{"formula": "α-AlF3(01-12) decorated with a single added AlF3 unit", "case": "reaction Al(C2H5)* + 2 F* → AlF2(C2H5)(g) at the added Al atom (originally bonded to 5 F), periodic surface cell, 1.92 nm² in area", "xc": "HSE06-D3(BJ)//r²SCAN+rVV10", "remark": "not checked against measurements", "energy cost of releasing the etch product from the surface into the gas phase [eV]": 3.13}
{"formula": "amorphous Al2O3 with 7.2 F per nm²", "case": "reaction AlH2* + F* → Al vacancy + AlH2F(g) at a top Al atom (originally bonded to 2 O and 2 F), 1.11 nm² cell", "xc": "HSE06-D3(BJ)//r²SCAN+rVV10", "remark": "not checked against measurements; a state may be metastable; one patch of a glass that a learned potential made; the surface is metastable, as it has a lower form", "energy cost of releasing the etch product from the surface into the gas phase [eV]": 2.75}
{"formula": "β-Ga2O3(010) slab with a fluorinated surface holding 11.6 F per nm²", "case": "reaction Ga(CH3CN)* + 3 F* → Ga vacancy + GaF3(CH3CN)(g) at a top Ga atom (originally bonded to 3 F and 2 O), periodic surface cell, 1.37 nm² in area", "xc": "rev-vdW-DF2//r²SCAN+rVV10", "remark": "not checked against measurements; the surface is metastable, as it has a lower form", "energy cost of releasing the etch product from the surface into the gas phase [eV]": 4.23}
{"formula": "β-ZrF4(100) slab", "case": "reaction ZrBr2* + 2 F* → Zr vacancy + ZrF2Br2(g) at a top Zr atom (originally bonded to 6 F), periodic surface cell, 1.54 nm² in area", "xc": "rev-vdW-DF2//r²SCAN+rVV10", "remark": "not checked against measurements; a state may be metastable", "energy cost of releasing the etch product from the surface into the gas phase [eV]": 2.31}
{"formula": "bare (111) facet of CuO", "case": "reaction Cu(acac)2* + 2 H* (on O) → Cu vacancy holding 2 H + Cu(acac)2(g) at a top Cu atom (originally bonded to 3 O), periodic surface cell, 1.39 nm² in area", "xc": "rev-vdW-DF2//r²SCAN+rVV10", "remark": "not checked against measurements; a state may be metastable; another spin state is close in energy; crowded by its periodic images; its electronic state is in doubt; r2SCAN+rVV10 distorts this crystal's cell", "energy cost of releasing the etch product from the surface into the gas phase [eV]": 1.60}
{"formula": "bare bixbyite In2O3(111) surface", "case": "reaction InCl3(PMe3)2* + 3 H* (on O) → In vacancy holding 3 H + InCl3(PMe3)2(g) at a top In atom (originally bonded to 5 O), periodic surface cell, 1.78 nm² in area", "xc": "ωB97M-V//r²SCAN+rVV10", "remark": "not checked against measurements; a state may be metastable", "energy cost of releasing the etch product from the surface into the gas phase [eV]": 2.83}
{"formula": "fluorinated rutile SnO2(110), with 9.3 F per nm²", "case": "reaction SnH2* + 2 F* → Sn vacancy + SnH2F2(g) at a top Sn atom (originally bonded to 5 O and 1 F), 1.29 nm² cell", "xc": "RPBE//r²SCAN+rVV10", "remark": "not checked against measurements; a state may be metastable; sensitive to the slab's thickness", "energy cost of releasing the etch product from the surface into the gas phase [eV]": 0.83}
{"formula": "fluorinated monoclinic HfO2(-111), with 18.3 F per nm²", "case": "reaction Hf(C2H5)2* + 2 F* → Hf vacancy + HfF2(C2H5)2(g) at a top Hf atom (originally bonded to already come out onto the surface, 6.3 Å from its site, and has 6 F), in a rebuilt form of the surface, 1.31 nm² cell", "xc": "rev-vdW-DF2//r²SCAN+rVV10", "remark": "not checked against measurements; the surface has many rebuilt forms, and lower ones may exist; the surface is metastable, as it has a lower form", "energy cost of releasing the etch product from the surface into the gas phase [eV]": 2.18}
{"formula": "HfF4(100) slab", "case": "reaction Hf(hfac)* + 3 F* → Hf vacancy + HfF3(hfac)(g) at a top Hf atom (originally bonded to 6 F), periodic surface cell, 1.52 nm² in area", "xc": "ωB97M-V//r²SCAN+rVV10", "remark": "not checked against measurements", "energy cost of releasing the etch product from the surface into the gas phase [eV]": 4.38}
{"formula": "InF3(01-12) slab", "case": "reaction In(py)* + 3 F* → In vacancy + InF3(py)(g) (py = pyridine) at a top In atom (originally bonded to 6 F), periodic surface cell, 1.17 nm² in area", "xc": "HSE06-D3(BJ)//r²SCAN+rVV10", "remark": "not checked against measurements", "energy cost of releasing the etch product from the surface into the gas phase [eV]": 4.38}
{"formula": "non-crystalline ZrF4", "case": "reaction ZrCl4* → Zr vacancy + ZrCl4(g) at a top Zr atom (originally bonded to 6 F), periodic surface cell, 1.39 nm² in area", "xc": "HSE06-D3(BJ)//r²SCAN+rVV10", "remark": "not checked against measurements; a state may be metastable; one site of one small amorphous model", "energy cost of releasing the etch product from the surface into the gas phase [eV]": 1.44}
{"formula": "NiCl2(10-14)", "case": "reaction Ni(CO)* + 2 Cl* → Ni vacancy + NiCl2(CO)(g) at a top Ni atom (originally bonded to 5 Cl), 1.44 nm² cell", "xc": "HSE06-D3(BJ)//r²SCAN+rVV10", "remark": "not checked against measurements; another spin state is close in energy", "energy cost of releasing the etch product from the surface into the gas phase [eV]": 3.26}
{"formula": "amorphous HfO2 with 6.7 F/nm²", "case": "reaction Hf(C2H5)2* + 2 F* → Hf vacancy + HfF2(C2H5)2(g) at a top Hf atom (originally bonded to 5 F and 1 O), periodic surface cell, 1.19 nm² in area", "xc": "RPBE//r²SCAN+rVV10", "remark": "not checked against measurements; a state may be metastable; one patch of a glass that a learned potential made; the surface is metastable, as it has a lower form", "energy cost of releasing the etch product from the surface into the gas phase [eV]": 0.83}
{"formula": "YF3(010) slab", "case": "reaction Y(C2H5)2* + F* → Y vacancy + YF(C2H5)2(g) at a top Y atom (originally bonded to 8 F), periodic surface cell, 1.66 nm² in area", "xc": "rev-vdW-DF2//r²SCAN+rVV10", "remark": "not checked against measurements", "energy cost of releasing the etch product from the surface into the gas phase [eV]": 5.13}
{"formula": "MgCl2(10-14)", "case": "reaction MgI2* → Mg vacancy + MgI2(g) at a top Mg atom (originally bonded to 5 Cl), 1.56 nm² cell", "xc": "RPBE//r²SCAN+rVV10", "remark": "not checked against measurements", "energy cost of releasing the etch product from the surface into the gas phase [eV]": 1.30}
{"formula": "fluorinated bixbyite Y2O3(111), with 3.1 F per nm²", "case": "reaction Y* + 3 F* → Y vacancy + YF3(g) at a top Y atom (originally bonded to 3 O and 3 F), 1.94 nm² cell", "xc": "ωB97M-V//r²SCAN+rVV10", "remark": "not checked against measurements", "energy cost of releasing the etch product from the surface into the gas phase [eV]": 9.01}